Computed values

Formula; Space group; System; Method; Remark; Result
the gas-phase reaction cyclo[CH2CH2CH2CHCH] → cyclo[CH2CHCH2CHCH] + H; -; -; a collision-limit estimate on ωB97M(2)//PBE0-D3(BJ) with Lindemann falloff; not checked against measurements; upper bound on the rate constant as log10(k/s⁻¹), 300 °C, 100 Pa N2 -20.2
monoclinic hafnium oxide; -; O–Ti defect pair (O_i–Ti_Hf), charge 0, at a 3-fold site of O, C1 symmetry, local vibrational mode: the only one, mainly a stretch of O-O; RPBE at r²SCAN's lattice; its lab check passed, but had no case like this; harmonic frequency 860 cm⁻¹
InGaZnO4 (IGZO); P2/m; P on the O site (P_O), cation-ordered structure, O site coordinated by 2 Ga + 2 Zn (mean distance 2.03 Å), total magnetic moment 1 μB for q = +2 and 0 μB for q = +1; HISS; "one charge is never the lowest (negative U); such values missed their lab check"; "emission bandwidth at 0 K for electron capture by a center of charge +2 0.48 eV; 0 K emission peak width (FWHM) for capture of a VBM hole by the +1 charge state 0.44 eV"
diamond cubic silicon; -; substitutional Ni dopant (Ni_Si), overall spin moment 1 μB when the defect charge is +1, 0 μB when it is 0; HISS; "the spin is unsure; a lower electronic state was found; the carrier changes its orbital on the way; from an extrapolated curve; such barriers missed their lab check, and real ones can be far lower"; height of the crossing point above the initial-state minimum in the configuration coordinate diagram, hole capture at q = 0 0.00 eV